YIr2O6 [P-31m], (11-20) surface, 7.8 Å film by HSE06 (remark: not the ground state; doubtful: the cells may differ in a second way, such as a distortion that only some of them made, so their differences needn't come from the stated change) → net spin moment 0.11 μB/atom
ScZrSi [P4/nmm], neutral Sc-on-Zr antisite, 24-atom cell, from the pure elements by vdW-DF-cx (remark: doubtful: it includes the strain energy of another functional's geometry) → formation enthalpy 0.06 eV
rhombohedral ZrLa<sub>2</sub>CaO<sub>6</sub> [R-3] by HSE06 → calculated minimum direct band gap 5.941 eV
orthorhombic PdRu<sub>6</sub>Nb<sub>5</sub> [Immm] by HSE06 → D(E) averaged from about 0.4 eV below to about 0.4 eV above E<sub>F</sub> 0.474 states/eV per atom
monoclinic NaO<sub>4</sub>I(001) surface [C2/c], d<sub>slab</sub> = 11.7 Å by r2SCAN → surface energy γ 0.25 J/m2
LiVF6 [C2/m] by r2SCAN → calculated energy gap 3.43 eV
hexagonal Nb<sub>4</sub>Ta<sub>2</sub>CN<sub>5</sub> [P-6m2], neutral nitrogen self-interstitial, periodic cell with 48 atoms by r2SCAN+rVV10+SOC → D(E) averaged from about 0.4 eV below to about 0.4 eV above E<sub>F</sub> 0.176 states/eV per atom
In3Al2As4Sb [Imm2], (010) surface, 4.3 Å film by PBEsol+D3 → valence band maximum below the vacuum level 4.75 eV
rhombohedral ZnY<sub>8</sub>Te<sub>4</sub>Se<sub>3</sub> [R-3m], neutral zinc on the yttrium site (next to 2 Se, 3 Te and 1 Zn), periodic cell with 32 atoms by r2SCAN+SOC → D(E) averaged from about 0.4 eV below to about 0.4 eV above E<sub>F</sub> 0.384 states/eV per atom
cubic CuCo<sub>7</sub> [Fm-3m], neutral cobalt on the copper site, in the copper-rich limit, using a cell of 32 atoms by r2SCAN+rVV10 → formation enthalpy -0.73 eV
rhombohedral ordered Cd<sub>0.5</sub>Hg<sub>0.5</sub>O(11-20) surface [R-3m], d<sub>slab</sub> = 5.2 Å by HSE06 → electron affinity χ 3.75 eV
monoclinic Al<sub>9</sub>Nb<sub>2</sub>Ta(100) surface [C2/m], d<sub>slab</sub> = 8.5 Å by BEEF-vdW → D(E) averaged from about 0.2 eV below to about 0.2 eV above E<sub>F</sub> 0.804 states/eV per atom